Relaxed structures from a DFT study of Zn on Ga's site at the Ga core of the 30° Shockley partial in GaSb (F-43m)

They can include metastable forms and reference structures, such as a clean host or a free molecule. Learned potentials proposed many of the starting structures, and made any amorphous part.

The defect in the dipole's cell (Ga287Sb288Zn, charge -1), relaxed in r2SCAN:
576
Lattice="23.1983 -21.2788 1.0439 21.9976 21.2788 -0.9209 0 0 17.3492" pbc="T T T"
Sb 13.515 10.184 -0.386
Ga 31.075 11.065 -0.313
Sb 18.607 6.638 -0.197
Sb 26.131 6.62 -0.165
Ga 21.119 7.511 -0.162
Ga 28.625 7.503 -0.223
Sb 21.087 10.166 -0.176
Sb 28.592 10.155 -0.227
Ga 23.594 11.046 -0.171
Ga 16.042 11.058 -0.248
Sb 16.067 13.721 -0.217
Ga 26.092 14.588 -0.164
Sb 23.712 3.081 -0.078
Ga 18.675 3.984 -0.125
Ga 26.207 3.966 -0.106
Sb 23.593 13.703 -0.132
Ga 18.59 14.597 -0.143
Sb 26.12 17.245 -0.084
Sb 18.656 17.255 -0.054
Ga 21.177 18.152 -0.026
Sb 14.02 -0.48 0.15
Ga 23.833 0.427 0.052
Ga 16.464 0.45 0.058
Ga 14.037 -3.143 0.304
Ga 29.077 -3.109 0.299
Sb 31.697 -7.489 0.445
Ga 11.61 -6.827 0.501
Ga 34.218 -6.53 0.527
Sb 11.628 -4.213 0.509
Sb 34.205 -3.864 0.475
Sb 9.079 -7.582 0.641
Ga 6.608 -3.129 0.773
Ga 36.744 -3.052 0.919
Sb 6.649 -0.451 0.934
Ga 4.213 0.482 1.047
Sb 44.593 -0.459 1.182
Ga 42.115 0.441 1.247
Sb 4.566 3.124 1.305
Sb 36.919 -0.4 1.408
Ga 7.121 3.994 1.374
Sb 7.18 6.655 1.478
Ga 37.314 4.055 1.622
Sb 37.355 6.694 1.657
Ga 9.716 7.511 1.691
Sb 12.361 3.048 1.831
Sb 34.832 3.222 1.823
Ga 32.36 7.562 1.798
Sb 32.341 10.202 1.826
Ga 12.256 11.112 1.754
Ga 14.868 3.979 1.949
Sb 14.812 6.637 1.863
Sb 29.886 6.635 1.936
Sb 17.311 10.178 1.935
Sb 10.368 -0.673 2.005
Ga 29.951 3.979 2.003
Sb 22.376 6.623 2.015
Ga 17.331 7.52 1.957
Ga 24.878 7.502 2.005
Sb 24.843 10.156 1.994
Ga 27.341 11.037 1.95
Ga 19.827 11.054 1.99
Sb 19.84 13.712 2.029
Sb 27.332 13.689 1.985
Ga 22.35 14.596 2.047
Sb 32.519 -0.478 2.114
Sb 19.945 3.091 2.067
Sb 27.466 3.082 2.064
Ga 22.448 3.969 2.077
Sb 22.401 17.253 2.135
Ga 24.907 18.152 2.113
Sb 25.136 -0.457 2.21
Ga 20.1 0.442 2.242
Ga 27.633 0.425 2.166
Ga 22.76 -17.268 2.349
Sb 17.611 -0.449 2.288
Ga 12.736 0.44 2.262
Sb 20.259 -18.171 2.382
Sb 22.829 -14.613 2.429
Ga 25.339 -13.726 2.44
Ga 22.83 -6.641 2.439
Sb 22.77 -3.987 2.369
Ga 17.754 -3.103 2.395
Ga 25.275 -3.11 2.373
Ga 17.847 -13.708 2.494
Sb 17.852 -11.058 2.52
Sb 25.365 -11.07 2.472
Ga 20.35 -10.176 2.472
Ga 27.878 -10.185 2.519
Sb 20.329 -7.523 2.455
Sb 27.876 -7.531 2.492
Ga 15.314 -6.661 2.536
Sb 15.273 -4.007 2.482
Sb 30.392 -3.961 2.481
Ga 30.379 -6.604 2.575
Ga 10.337 -3.262 2.615
Zn 32.874 -3.062 2.558
Ga 34.774 0.705 2.642
Sb 32.942 -11.089 2.685
Ga 12.849 -10.222 2.661
Sb 12.834 -7.579 2.694
Sb 35.469 -7.491 2.741
Ga 7.825 -6.713 2.827
Sb 7.842 -4.07 2.887
Ga 38.001 -6.645 2.983
Ga 8.111 0.456 2.994
Sb 38.053 -3.985 3.071
Ga 40.6 -3.131 3.167
Sb 3.049 -0.458 3.22
Ga 0.574 0.455 3.286
Sb 40.88 -0.475 3.4
Ga 38.408 0.383 3.501
Sb 8.432 3.071 3.528
Sb 38.533 3.078 3.733
Ga 36.11 7.557 3.846
Ga 10.999 3.89 3.922
Sb 10.995 6.58 3.893
Ga 33.622 4.167 3.983
Sb 33.589 6.776 3.979
Ga 13.516 7.506 4.005
Sb 13.516 10.184 3.951
Ga 31.093 11.054 4.021
Sb 18.6 6.63 4.142
Ga 28.636 7.517 4.111
Sb 28.598 10.168 4.109
Ga 16.039 11.066 4.091
Sb 16.057 13.731 4.122
Sb 16.153 3.091 4.161
Sb 31.205 3.09 4.157
Ga 18.669 3.974 4.215
Ga 26.21 3.965 4.227
Sb 26.143 6.622 4.17
Ga 21.113 7.508 4.176
Sb 21.088 10.165 4.16
Ga 23.595 11.048 4.166
Sb 23.604 13.707 4.202
Ga 18.581 14.598 4.201
Ga 26.107 14.595 4.172
Sb 26.157 17.255 4.249
Ga 31.288 0.404 4.269
Sb 23.717 3.084 4.256
Sb 18.636 17.255 4.295
Ga 21.155 18.151 4.318
Sb 21.397 -0.451 4.396
Sb 28.815 -0.465 4.387
Ga 16.295 0.446 4.427
Ga 23.885 0.432 4.371
Sb 23.996 -18.161 4.51
Ga 26.518 -17.259 4.526
Ga 21.51 -3.104 4.529
Sb 13.793 -0.475 4.544
Ga 19.013 -17.277 4.57
Sb 19.08 -14.618 4.643
Sb 26.594 -14.602 4.613
Ga 21.579 -13.726 4.607
Sb 21.596 -11.068 4.639
Ga 24.103 -10.183 4.636
Sb 24.087 -7.528 4.618
Ga 19.076 -6.645 4.626
Ga 26.598 -6.649 4.642
Sb 19.018 -3.992 4.561
Sb 26.538 -3.995 4.57
Ga 14.01 -3.124 4.645
Ga 29.051 -3.118 4.58
Ga 29.119 -13.718 4.679
Sb 29.159 -11.055 4.7
Ga 16.604 -10.182 4.7
Sb 16.582 -7.532 4.69
Sb 34.253 -3.875 4.747
Sb 14.118 -11.087 4.795
Ga 31.684 -10.16 4.824
Sb 31.705 -7.487 4.76
Ga 11.547 -6.652 4.848
Ga 34.231 -6.538 4.883
Sb 11.523 -3.981 4.862
Sb 9.072 -7.576 4.978
Ga 6.668 -3.142 5.104
Sb 6.916 -0.475 5.211
Ga 34.889 0.691 5.157
Ga 36.791 -3.107 5.261
Ga 4.415 0.455 5.337
Sb 44.506 -0.459 5.553
Ga 42.026 0.444 5.633
Sb 4.594 3.112 5.631
Sb 37.17 -0.477 5.687
Ga 7.136 3.985 5.692
Sb 7.191 6.649 5.802
Ga 37.338 4.055 5.916
Sb 37.361 6.693 5.991
Ga 9.723 7.507 6.022
Sb 34.87 3.19 6.071
Ga 12.259 11.101 6.096
Sb 12.322 3.029 6.188
Sb 14.8 6.62 6.205
Ga 32.353 7.573 6.182
Sb 32.339 10.21 6.186
Ga 14.848 3.954 6.294
Ga 29.94 3.984 6.301
Sb 22.379 6.623 6.35
Sb 29.879 6.64 6.277
Ga 17.322 7.508 6.294
Ga 24.881 7.5 6.337
Sb 17.309 10.169 6.268
Sb 24.842 10.154 6.33
Ga 19.827 11.047 6.326
Ga 27.34 11.032 6.29
Sb 27.326 13.683 6.329
Sb 32.738 -0.393 6.391
Sb 19.951 3.091 6.402
Sb 27.459 3.083 6.405
Ga 22.452 3.969 6.413
Sb 19.845 13.705 6.361
Ga 22.355 14.594 6.379
Ga 24.917 18.158 6.435
Ga 20.127 0.442 6.538
Ga 27.583 0.426 6.542
Sb 22.411 17.252 6.46
Sb 17.646 -0.455 6.558
Sb 25.1 -0.46 6.577
Sb 20.243 -18.168 6.725
Ga 22.751 -17.265 6.691
Sb 22.763 -3.989 6.716
Ga 17.757 -3.107 6.719
Ga 25.265 -3.112 6.715
Sb 22.825 -14.609 6.769
Ga 17.851 -13.708 6.826
Ga 25.336 -13.714 6.78
Sb 25.37 -11.057 6.809
Ga 20.35 -10.176 6.813
Sb 20.325 -7.524 6.8
Sb 27.891 -7.513 6.826
Ga 22.827 -6.643 6.781
Sb 15.276 -4.011 6.802
Sb 30.383 -3.952 6.796
Ga 32.915 -3.034 6.836
Ga 12.569 0.424 6.763
Sb 17.853 -11.058 6.861
Ga 27.888 -10.172 6.857
Ga 15.32 -6.665 6.861
Ga 30.413 -6.615 6.901
Sb 32.944 -11.093 7.019
Ga 12.849 -10.225 6.963
Sb 12.838 -7.584 6.959
Sb 35.476 -7.506 7.085
Ga 10.306 -3.258 7.14
Ga 7.819 -6.725 7.171
Ga 38.003 -6.65 7.338
Sb 7.818 -4.085 7.26
Sb 38.053 -3.987 7.443
Ga 40.589 -3.119 7.522
Sb 3.105 -0.45 7.48
Ga 7.938 0.482 7.499
Ga 0.627 0.456 7.562
Sb 10.29 -0.665 7.752
Sb 40.761 -0.453 7.796
Ga 38.268 0.476 7.933
Sb 8.393 3.093 7.885
Sb 38.506 3.137 8.083
Sb 10.985 6.585 8.235
Ga 36.107 7.561 8.18
Ga 10.977 3.9 8.272
Ga 33.641 4.001 8.293
Sb 33.624 6.661 8.304
Ga 13.511 7.503 8.345
Sb 13.519 10.178 8.29
Sb 28.591 10.156 8.449
Ga 16.045 11.053 8.428
Ga 31.074 11.065 8.362
Ga 31.414 0.466 8.54
Sb 16.172 3.087 8.496
Sb 31.175 3.113 8.478
Ga 18.675 3.984 8.549
Sb 18.607 6.637 8.477
Sb 26.131 6.62 8.51
Ga 21.119 7.511 8.512
Ga 28.625 7.503 8.453
Sb 21.088 10.166 8.498
Ga 23.594 11.046 8.503
Sb 16.073 13.716 8.458
Sb 23.594 13.703 8.541
Ga 18.595 14.595 8.533
Ga 26.093 14.589 8.51
Sb 23.711 3.082 8.596
Ga 26.206 3.966 8.567
Sb 26.121 17.245 8.589
Sb 18.663 17.253 8.621
Ga 21.182 18.153 8.649
Sb 21.341 -0.451 8.748
Sb 28.917 -0.45 8.686
Ga 23.833 0.428 8.726
Ga 16.464 0.45 8.732
Sb 24.008 -18.16 8.838
Sb 14.019 -0.481 8.824
Ga 19.012 -17.271 8.915
Ga 26.529 -17.261 8.85
Sb 26.6 -14.605 8.94
Ga 21.577 -13.723 8.947
Sb 19.002 -3.989 8.902
Sb 26.559 -3.985 8.9
Ga 21.496 -3.104 8.87
Ga 29.076 -3.101 8.932
Sb 19.076 -14.612 8.984
Ga 29.126 -13.73 9.009
Sb 21.602 -11.066 8.976
Sb 29.159 -11.064 9.036
Ga 16.591 -10.187 9.039
Ga 24.109 -10.179 8.975
Sb 16.566 -7.534 9.031
Sb 24.098 -7.523 8.954
Ga 19.061 -6.643 8.966
Ga 26.611 -6.641 8.979
Ga 14.037 -3.143 8.979
Sb 14.094 -11.067 9.133
Sb 31.694 -7.498 9.106
Sb 34.227 -3.877 9.113
Ga 31.684 -10.174 9.16
Ga 11.609 -6.827 9.176
Ga 34.216 -6.561 9.211
Sb 11.627 -4.213 9.184
Sb 9.078 -7.582 9.316
Ga 6.608 -3.129 9.447
Ga 36.773 -3.044 9.605
Sb 6.649 -0.451 9.609
Ga 4.212 0.482 9.721
Sb 44.594 -0.458 9.856
Ga 42.116 0.444 9.919
Sb 4.566 3.124 9.979
Ga 7.121 3.993 10.049
Sb 36.933 -0.395 10.081
Sb 7.18 6.654 10.153
Ga 37.313 4.049 10.295
Sb 37.352 6.69 10.332
Ga 9.717 7.506 10.366
Ga 12.259 11.1 10.429
Sb 12.361 3.047 10.506
Sb 34.829 3.214 10.499
Sb 14.814 6.633 10.538
Ga 32.361 7.56 10.472
Sb 32.34 10.201 10.501
Ga 14.869 3.975 10.623
Sb 29.887 6.63 10.61
Ga 17.332 7.517 10.631
Sb 17.314 10.175 10.61
Ga 27.34 11.039 10.625
Sb 10.367 -0.673 10.679
Sb 19.944 3.091 10.742
Sb 27.466 3.083 10.739
Ga 29.952 3.972 10.676
Sb 22.376 6.623 10.69
Ga 24.878 7.502 10.68
Sb 24.843 10.156 10.669
Ga 19.83 11.052 10.665
Sb 19.843 13.71 10.704
Sb 27.331 13.69 10.659
Ga 22.353 14.595 10.722
Sb 32.518 -0.441 10.803
Ga 27.631 0.427 10.842
Ga 22.447 3.969 10.752
Sb 22.406 17.253 10.81
Ga 24.91 18.152 10.787
Sb 25.135 -0.456 10.885
Ga 12.736 0.44 10.937
Ga 20.099 0.442 10.917
Ga 22.762 -17.266 11.023
Sb 22.773 -3.987 11.045
Ga 25.279 -3.109 11.05
Sb 17.611 -0.449 10.963
Sb 20.26 -18.168 11.056
Sb 22.832 -14.61 11.103
Ga 25.342 -13.723 11.115
Sb 25.369 -11.065 11.146
Ga 20.35 -10.177 11.147
Sb 20.33 -7.523 11.13
Ga 22.832 -6.641 11.114
Ga 17.753 -3.103 11.07
Ga 17.845 -13.711 11.169
Sb 17.852 -11.06 11.195
Ga 27.885 -10.182 11.193
Sb 27.88 -7.524 11.167
Ga 15.313 -6.662 11.211
Sb 15.271 -4.007 11.157
Sb 30.356 -3.977 11.154
Ga 32.871 -3.059 11.211
Ga 12.848 -10.223 11.336
Ga 30.399 -6.636 11.251
Ga 10.337 -3.262 11.29
Ga 34.807 0.7 11.34
Sb 32.942 -11.093 11.36
Sb 12.834 -7.58 11.368
Sb 35.478 -7.501 11.417
Ga 7.825 -6.713 11.502
Sb 7.841 -4.07 11.562
Ga 38.011 -6.654 11.659
Sb 38.066 -3.993 11.749
Ga 8.11 0.455 11.668
Ga 40.613 -3.13 11.843
Sb 3.049 -0.458 11.894
Ga 0.574 0.455 11.961
Sb 40.887 -0.474 12.075
Ga 38.417 0.388 12.18
Sb 8.432 3.071 12.203
Sb 38.536 3.082 12.408
Ga 36.11 7.555 12.521
Ga 10.999 3.888 12.597
Sb 10.995 6.578 12.569
Sb 13.519 10.177 12.626
Ga 33.624 4.164 12.66
Sb 33.588 6.773 12.654
Ga 13.518 7.501 12.679
Ga 31.093 11.054 12.695
Sb 16.153 3.09 12.837
Sb 31.208 3.084 12.831
Sb 18.6 6.629 12.817
Sb 26.142 6.621 12.844
Ga 28.635 7.517 12.783
Sb 21.088 10.165 12.836
Sb 28.597 10.168 12.782
Ga 23.595 11.048 12.841
Ga 16.041 11.062 12.766
Sb 16.061 13.727 12.8
Ga 26.108 14.595 12.847
Sb 23.716 3.085 12.93
Ga 18.669 3.974 12.891
Ga 26.209 3.965 12.904
Ga 21.113 7.508 12.851
Sb 23.605 13.707 12.878
Ga 18.585 14.596 12.875
Sb 26.158 17.255 12.924
Ga 23.885 0.433 13.048
Ga 31.283 0.398 12.991
Sb 18.644 17.254 12.97
Ga 21.161 18.151 12.991
Sb 21.396 -0.451 13.07
Sb 28.809 -0.46 13.069
Ga 16.295 0.446 13.102
Sb 23.997 -18.16 13.185
Ga 19.017 -17.275 13.245
Ga 26.518 -17.259 13.2
Sb 19.018 -3.992 13.235
Sb 26.549 -3.994 13.244
Ga 21.51 -3.104 13.203
Sb 13.792 -0.475 13.219
Sb 19.081 -14.616 13.318
Sb 26.594 -14.602 13.288
Ga 21.58 -13.724 13.281
Sb 21.599 -11.067 13.313
Ga 24.105 -10.181 13.312
Sb 24.091 -7.526 13.293
Ga 19.076 -6.645 13.3
Ga 26.603 -6.648 13.323
Ga 14.009 -3.124 13.32
Ga 29.063 -3.105 13.296
Ga 29.119 -13.719 13.354
Sb 29.157 -11.056 13.378
Ga 16.603 -10.183 13.375
Sb 16.582 -7.533 13.364
Sb 31.699 -7.496 13.449
Sb 34.244 -3.877 13.449
Sb 14.118 -11.089 13.47
Ga 31.684 -10.171 13.502
Ga 11.546 -6.652 13.522
Ga 34.224 -6.562 13.548
Sb 11.522 -3.981 13.536
Sb 9.072 -7.576 13.652
Ga 6.668 -3.142 13.779
Ga 36.815 -3.087 13.925
Sb 6.916 -0.475 13.886
Ga 34.888 0.69 13.855
Ga 4.415 0.455 14.012
Sb 44.508 -0.459 14.228
Ga 42.028 0.445 14.311
Sb 4.593 3.112 14.306
Sb 37.178 -0.465 14.367
Ga 7.136 3.985 14.367
Sb 7.191 6.649 14.477
Ga 37.341 4.055 14.594
Sb 37.362 6.693 14.667
Ga 9.723 7.507 14.697
Sb 34.871 3.194 14.75
Ga 12.259 11.102 14.763
Sb 12.322 3.028 14.863
Sb 14.8 6.62 14.881
Sb 29.879 6.641 14.947
Ga 32.353 7.574 14.856
Sb 17.308 10.169 14.945
Sb 32.339 10.21 14.859
Ga 14.848 3.954 14.969
Ga 29.939 3.986 14.975
Sb 22.379 6.623 15.025
Ga 17.322 7.508 14.969
Ga 24.881 7.5 15.012
Sb 24.842 10.154 15.005
Ga 19.826 11.047 15.001
Ga 27.34 11.032 14.964
Sb 19.845 13.705 15.037
Sb 27.326 13.683 15.004
Sb 32.742 -0.386 15.098
Sb 19.951 3.091 15.077
Sb 27.458 3.082 15.08
Ga 22.452 3.969 15.089
Ga 22.355 14.594 15.054
Sb 22.412 17.252 15.137
Ga 24.917 18.158 15.111
Sb 17.645 -0.454 15.233
Ga 20.127 0.442 15.213
Ga 27.583 0.425 15.235
Sb 25.1 -0.46 15.252
Sb 20.245 -18.167 15.4
Ga 22.752 -17.265 15.366
Sb 22.826 -14.608 15.444
Sb 22.766 -3.989 15.386
Ga 17.757 -3.107 15.393
Ga 25.269 -3.112 15.393
Ga 12.569 0.424 15.438
Ga 17.852 -13.707 15.501
Ga 25.336 -13.714 15.455
Sb 17.853 -11.057 15.535
Sb 25.37 -11.057 15.484
Ga 20.35 -10.176 15.487
Ga 27.888 -10.171 15.535
Sb 20.326 -7.523 15.474
Sb 27.892 -7.511 15.506
Ga 15.32 -6.665 15.535
Ga 22.827 -6.643 15.456
Sb 15.276 -4.011 15.476
Sb 30.388 -3.947 15.499
Ga 12.849 -10.225 15.637
Sb 12.838 -7.584 15.633
Ga 30.414 -6.612 15.593
Ga 32.923 -3.027 15.56
Sb 32.944 -11.093 15.698
Sb 35.473 -7.503 15.759
Ga 7.819 -6.725 15.846
Ga 10.306 -3.258 15.815
Sb 7.818 -4.085 15.936
Ga 38 -6.647 16.008
Sb 38.049 -3.985 16.116
Ga 40.587 -3.12 16.189
Sb 3.105 -0.45 16.155
Ga 0.628 0.456 16.238
Ga 7.938 0.482 16.174
Sb 10.29 -0.665 16.427
Sb 40.762 -0.455 16.471
Ga 38.27 0.474 16.627
Sb 8.393 3.094 16.56
Sb 38.508 3.137 16.761
Ga 10.977 3.901 16.947
Sb 10.984 6.587 16.91
Ga 36.108 7.564 16.856
Ga 33.639 4.008 16.973
Sb 33.624 6.666 16.977
Ga 13.51 7.508 17.018
Sb 16.172 3.088 17.172
Sb 31.171 3.126 17.151
Ga 31.424 0.489 17.261
Sb 21.341 -0.452 17.421
Sb 28.927 -0.453 17.365
Sb 24.008 -18.161 17.513
Ga 26.529 -17.261 17.525
Ga 21.497 -3.104 17.542
Ga 19.013 -17.271 17.591
Sb 26.6 -14.605 17.615
Ga 21.577 -13.724 17.622
Sb 24.097 -7.523 17.629
Ga 19.061 -6.643 17.64
Sb 19.003 -3.988 17.575
Sb 26.558 -3.983 17.574
Sb 19.076 -14.612 17.659
Ga 29.126 -13.729 17.684
Sb 21.601 -11.066 17.651
Sb 29.159 -11.063 17.713
Ga 16.592 -10.185 17.713
Ga 24.107 -10.179 17.65
Sb 16.566 -7.533 17.705
Ga 26.608 -6.639 17.658
Sb 14.095 -11.065 17.807
Ga 31.682 -10.163 17.837
